[r2SCAN meta-GGA] Zn at the Σ9 (221)[1-10] symmetric tilt grain boundary in fcc Cu, one solute atom per 0.77 nm² (remark: this method missed its lab check): segregation energy from a substitutional site in bulk Cu (negative if bound) (most stable site) = -0.05 eV